{"compound": "monoclinic YInBr4", "space_group": "C2/m, monoclinic", "method": "r²SCAN+rVV10", "hole density of states mass [m_e]": 2.3, "effective density of valence states at 300 K [per cm³]": 9e+19, "distance to the next valence band [eV]": 1.12}